| compound | space group | theory | result | experiment |
|---|---|---|---|---|
| chalcopyrite CdSnP₂ | - | DD-PBE0 | computed widest gap near the Fermi level 0.966 eV; computed gap between filled and empty levels 0.966 eV | band gap = 1.17 eV (chalcopyrite, 298 K, direct) |
| TaRh3 | P63/mmc | SOGGA | formation energy -0.6 eV per atom | - |